## decomposition of the IrCl adsorbate to Ir and Cl adatoms on iridium (111)
rev-vdW-DF2 results
remark: this method missed its lab check
activation barrier from the adsorbed reactant: 1.10 eV

## bond scission of adsorbed CHCHCHC that gives CCHCHC* and H* on ruthenium (0001)
rev-vdW-DF2 results
remark: not checked against measurements
reaction energy (each species adsorbed separately): -0.25 eV

## a-Al2O3 on a-In3GaZn2O8, O atom (bonded to 1 Zn at 1.98 Å and 3 In at 2.08 to 2.16 Å; 6.6 Å into the amorphous In3GaZn2O8 from the interface) in a stack
PBEsol ΔSCF on HSE06 geometries results
remark: atoms' shifts narrowly missed their lab check; one small model of the interface
core-level O 1s binding-energy shift (relative to the mean line inside the amorphous In3GaZn2O8): 0.03 eV
initial-state part of the O 1s shift (relative to the mean line inside the amorphous In3GaZn2O8): 0.00 eV
final-state (screening) part of the O 1s shift (relative to the mean line inside the amorphous In3GaZn2O8): 0.03 eV

## NiAs-type PtBi, single-crystalline, (0001) top surface, I ∥ [11-20], specularity parameter p = 0 at all surfaces
r2SCAN + a Boltzmann size-effect model results
remark: not checked against measurements; its bulk resistivity comes from a calculation that missed its lab check
square-wire resistivity at 295 K (5 nm wide): 29.4 μΩ cm
square-wire resistivity at 295 K (10 nm wide): 19.5 μΩ cm
square-wire resistivity at 295 K (20 nm wide): 14.7 μΩ cm

## gas-phase dissociative electron attachment e⁻ + SnCl2(OEt) → SnCl2 + OEt⁻
B2GP-PLYP-D3(BJ)//ωB97X-D3(BJ) results
remark: not checked against measurements
thermochemical threshold energy at 0 K: -0.29 eV

## the gas-phase dissociative ionization e⁻ + Bi(NMe2)2 → Bi(NMe2) + NMe2⁺ + 2 e⁻
B2GP-PLYP-D3(BJ)//ωB97X-D3(BJ) results
remark: not checked against measurements; a ground state's spin is unsure; the ion is taken intact, though it has a lower isomer
thermochemical threshold energy at 0 K: 10.28 eV

## clean monoclinic ZrO2(-111) surface, surface O atom (bonded to 2 Zr, and to Hf of the adsorbate; level with the adsorbate-free surface's top heavy atom) beside the adsorbed product of the step Hf(NEtMe)4 → Hf(NEtMe)3* + NEtMe*, adsorbate coverage of 0.75 per nm²
HSE06 ΔSCF on r2SCAN+rVV10 geometries results
remark: its lab check passed, but had no case like this; the product may have lower forms
core-level O 1s binding energy (from the vacuum level of the adsorbate-free surface, calibrated to one measured line): 534.84 eV
core-level O 1s binding-energy shift (relative to the substrate's own line): -0.34 eV

## gaseous methyl isocyanide (CNMe), C atom (bonded to 3 H and N), isolated molecule
r2SCAN on r2SCAN+rVV10 geometries results
Bader charge of C (ground state): 0.44 e
Bader charge of C (with the core hole, counting its charge): -0.67 e

## neutral Mn atom interacting with a neutral Hg atom in vacuum, zero of energy at infinitely separated atoms, lowest electronic state obtained
scalar-relativistic CCSD(T) results
remark: not checked against measurements
interaction energy (2 Å apart): 3.940 eV
interaction energy (2.2 Å apart): 1.864 eV
interaction energy (2.4 Å apart): 0.866 eV
interaction energy (2.6 Å apart): 0.388 eV
interaction energy (2.8 Å apart): 0.166 eV

## WSe2 (6 layers, stacked AbA BcB CaC AbA BcB CaC), stacking listed bottom to top, anions in uppercase
LDA results
remark: not checked against measurements
mean electrostatic potential at layer 2's atoms minus layer 1's (from the bottom): -52.4 mV
mean electrostatic potential at layer 3's atoms minus layer 2's (from the bottom): -65.9 mV
mean electrostatic potential at layer 4's atoms minus layer 3's (from the bottom): -65.4 mV
mean electrostatic potential at layer 5's atoms minus layer 4's (from the bottom): -65.5 mV
mean electrostatic potential at layer 6's atoms minus layer 5's (from the bottom): -78.3 mV

## bare NiAl (110) substrate, surface Ni atom (bonded to 6 Al and 4 Ni, and to In of the adsorbate; 0.2 Å below the adsorbate-free surface's top heavy atom; one of 2 alike) beside reacted InMe3 (split into C2H6In (on Al and Ni) and CH3 (on Al and Ni)), adsorbate coverage of 1.08 per nm²
r2SCAN+rVV10 results
remark: other products may be lower
shortest bond length Ni-Al: 2.39 Å
longest bond length Ni-Al: 2.51 Å
shortest bond length Ni-Ni: 2.78 Å
longest bond length Ni-Ni: 2.91 Å
bond length Ni-In (to the adsorbate): 2.71 Å

## InGaZnO4 (space group P2/m, monoclinic), Zn_Ga–Al_Ga complex, Ga and Zn ordered in rows, charge 0, spin 1/2, about Cs symmetry, nucleus: In with 6 O at 2.15 to 2.23 Å, 4.42 Å from the atom with the most spin, mean of 2 alike
PBEsol on HSE06 geometries results
net spin on the atom (in its Voronoi cell): 0.000 electrons

## clean GaAs(001)-c(4×4)β, strained by +3.0% in its plane, reaction 2 As (top layer) → As2(g) + a dimer vacancy (desorption of a group V dimer) at the two atoms of one dimer (bare As and bare As), the dimer is the middle one of its block, 1.35 nm² cell
r2SCAN+rVV10 results
remark: not checked against measurements; for the first to leave a perfect terrace
reaction energy (to the separated products): 4.38 eV

## model native oxide of W: a-WO3, 4.1 OH nm⁻², full inhibitor layer of (dimethylamino)trimethylsilane (bound by SiMe3(NMe2) + H* → SiC3H9* + C2H7N), lateral cell area 1.46 nm², 2.7 molecules per square nanometre
r2SCAN+rVV10 results
remark: this method missed its lab check on layers' densities and losses; one patch of a glass that a learned potential made; sensitive to the site
mean reaction energy per molecule: -0.96 eV
reaction energy of putting back the most weakly held molecule: -0.50 eV

## amorphous SiO2 surface at a coverage of 4.1 OH per nm², F atom (bonded to Ti; accepting an H bond from O; one of 4 alike) of intact adsorbed TiF4, adsorbate coverage of 0.69 per nm²
r2SCAN ΔSCF on r2SCAN+rVV10 geometries results
remark: its lab check passed, but had no case like this; one small patch, and a learned potential made the glass; the surface is metastable, as it has a lower form
core-level F 1s binding energy (from the vacuum level of the adsorbate-free surface, calibrated to one measured line): 690.51 eV

## Hf adatom on free-standing monolayer 2H-MoS2
dielectric-dependent range-separated hybrid r2SCAN results
remark: the same atoms are lower as another defect; such values missed their lab check
transition level above valence band (0/-1): 2.63 eV
transition level below conduction band (0/-1): 0.12 eV
transition level relative to the vacuum level (0/-1): -4.03 eV

## crystalline SiGe (F-43m) containing 6.25 B_Ge impurities per hundred Ge sites (1.5×10²¹ cm⁻³), atomically ordered alloy, neutral dopants on a regular lattice, r2SCAN cell of the dopant-free crystal, SOC off
LAK on r2SCAN geometries results
remark: the same calculation in HSE06 missed its lab check
computed change in the band gap (undoped host with as many holes in jellium): 0.030 eV
optical effective mass (undoped host with as many holes in jellium): 0.365 m_e
unscreened plasma energy (undoped host with as many holes in jellium): 2.35 eV

## gaseous P(SiH3), name: (silyl)phosphorus
ωB97M-V without VV10//ωB97X-D3(BJ) results
dipole moment: 0.42 D

## transition state of the gas-phase reaction HN(CH3)2 + SiCl(OSiH3)3 → HCl + Si(OSiH3)3(N(CH3)2), singlet path, step 2 of 2; second reactant: a molecular model of a chloride; surface modeled: silica
ωB97X-D3(BJ) results
magnitude of the imaginary frequency: 169 cm-1
total Hirshfeld charge on the first reactant's atoms: 0.19 e

## H at an interstitial site in amorphous In-Zn oxide (In:Zn = 1:2 at. ratio), N = 156 atoms, sample 4, E_F − E_CBM = 0, with respect to ½H2
HISS results
remark: a learned potential made the glass; the activation energy is too high, to judge by measurements
lowest formation energy plus long-range migration barrier (charge +1): 0.24 eV

## hydrogen-terminated 4H-SiC (000-1) with bilayer-height steps, reaction H* + H* → H2(g) (recombinative desorption) at an atom of a step's edge and a top atom bonded to it (Si-H and C-H), 2.62 nm² supercell
r2SCAN+rVV10 results
Bader charge of the reacting C atom at the transition state: -2.71 e
Bader charge of the reacting Si atom at the transition state: 2.88 e

## CoAl (space group Pm-3m, cubic), slip along [001] on the (110) plane, normal strain of −3% across the plane (negative = compressive), σ_⊥ held at the resulting value and its work included
LDA on r2SCAN geometries results
remark: not checked against measurements
unstable stacking fault energy (relaxed only along the normal): 2464 mJ/m²

## elementary step SiH_ad → H_ad + Si_ad on the Mo(110) surface in the presence of 7.1 coadsorbed SiCl per nm², supercell area of 1.12 nm²
harmonic transition-state theory on r2SCAN+rVV10//rev-vdW-DF2 results
remark: the same calculation in rev-vdW-DF2 missed its lab check on clean surfaces' barriers; the barrier may be far too high, as the top wasn't joined to the reactant; no saddle, as the path falls straight to the products
log10 of the forward rate constant in s⁻¹ (200 °C): -7.2
log10 of the forward rate constant in s⁻¹ (300 °C): -3.7
log10 of the forward rate constant in s⁻¹ (400 °C): -1.2
log10 of the backward rate constant in s⁻¹ (300 °C, per site at unit coverages): 3.0

## gaseous RhF(CO)3, name: tricarbonylfluororhodium
ωB97M-V//ωB97X-D3(BJ) results
remark: not checked against measurements
vertical ionization energy: 9.20 eV
adiabatic ionization energy: 8.91 eV
vertical electron affinity: 0.84 eV
adiabatic electron affinity: 1.18 eV
anion vertical detachment energy: 1.95 eV

## diffusion of the Si vacancy along the coincidence interface of C54 TiSi2(001) with two sheets of graphene, matched at 1:4 surface cells, rotated by 0.1°, graphene strained by -2.8% and -3.4%, with a the shortest axis and c the longest
RPBE+D4 results
remark: the same calculation in r2SCAN missed its lab check; an idealized interface; its dispersion energy is unsure
segregation energy from the same defect in bulk TiSi2 (negative if bound): -2.22 eV

## neutral Ni atom interacting with a neutral Lu atom in vacuum, head-on approach along the lowest potential curve found, at the stated c.m. energy
scalar-relativistic LDA results
remark: not checked against measurements
distance of closest approach (at 1000 eV): 0.638 Å
distance of closest approach (at 3000 eV): 0.4645 Å

## borosilicate glass B-O scission by H3PO4 (aqueous, cluster model BF2-OSi(OH)3), 3 added explicit waters, c(etchant) = 1 mol/L, along the associative path
ωB97M-V/SMD//B3LYP-D4 results
remark: this method missed its lab check
Gibbs energy of the reactant complex relative to the separated reactants (25 °C): 10.9 kJ/mol
Gibbs energy of the first intermediate relative to the separated reactants (adduct, 25 °C): -32.9 kJ/mol
Gibbs energy of the second intermediate relative to the separated reactants (adduct, 25 °C): -13.4 kJ/mol
Gibbs energy of the product complex relative to the separated reactants (25 °C): -22.3 kJ/mol

## amorphous Ga-Zn mixed oxide with a molar Ga-to-Zn ratio of 5:1, metal with a share of the trapped electrons at interstitial H (charge -1; with two electrons trapped on metals)
r2SCAN ΔSCF results
remark: not checked against measurements; a learned potential made the glass; without the cell's charged background, about 0.2 eV higher per unit of positive charge; some sites may ionize in a larger cell; some sites include a lasting rearrangement of the glass; most sites are probably less stable than at charge +1
core-level Ga 2p binding-energy shift (relative to its element's mean in the defect-free film, mean over 12 sites where that is Ga): -0.57 eV
core-level Ga 2p binding-energy shift (relative to its element's mean in the defect-free film, lowest of 12 sites where that is Ga): -1.01 eV
core-level Ga 2p binding-energy shift (relative to its element's mean in the defect-free film, highest of 12 sites where that is Ga): 0.06 eV

## clean (100) surface of TiN, reaction [C6H6N]* + MoO2Cl2 → Cl* + [C6H6N]MoO2Cl at a full inhibitor layer of aniline (bound by aniline → C6H6N* + ½ H2; 4.5 per nm²), 1.78 nm² supercell, gas pressure 10 Pa
transition-state theory on rev-vdW-DF2//r2SCAN+rVV10 results
remark: not checked against measurements; from a constrained structure, not a true saddle; its electronic state is in doubt; the top may be a constrained point on the way into the layer; with estimated vibrations
log10 of the rate constant of the reaction from the adsorbed state in s⁻¹ (400 °C): -0.9

## polar orthorhombic Hf0.5Zr0.5O2 (space group Pca2₁), uniform cation-plane-crossing switching path through Pbcm (oxygen crosses), (001) film, ε_biax = 0%, one quasirandom Hf16Zr16O64 cell
LDA results
remark: the same calculation in r2SCAN+rVV10 missed its lab check; real films switch at far lower fields
intrinsic coercive field from the path's steepest slope (forward): 16.5 MV/cm
intrinsic coercive field from the path's steepest slope (backward): 16.5 MV/cm

## a-InGaZnO (In:Ga:Zn = 5:1:3), interstitial H (charge 0; as H on metal; nearest metals Zn at 1.7 Å, In at 2.7 Å, In at 2.9 Å, Zn at 2.9 Å and In at 3.5 Å)
HSE06 on r2SCAN geometries results
remark: not checked against measurements; a learned potential made the glass; the structure isn't a minimum in HSE06; this form is never the stable one in HSE06
standard deviation of the whole ESR pattern from In, Ga and H hyperfine splittings: 21.9 mT
standard deviation of the whole ESR pattern from In, Ga and H hyperfine splittings (without the nucleus that adds most): 10.3 mT
participation ratio of the spin (as a share of a cell of about 170 atoms): 0.028

## the gas-phase dissociative ionization e⁻ + MoCl4(NEtMe) → MoCl3(NEtMe) + Cl⁺ + 2 e⁻
PBE0-D3(BJ)//ωB97X-D3(BJ) results
remark: not checked against measurements
thermochemical threshold energy at 0 K: 15.32 eV